ordered Sc0.5In0.5N (P4/mmm)
functional: LDA
modulus of rigidity (Hill average): 126.7 GPa
Hill Young's modulus EH: 314.5 GPa
elastic stiffness coefficient c11: 400.1 GPa
elastic stiffness coefficient c12: 92.15 GPa
elastic stiffness coefficient c13: 130.0 GPa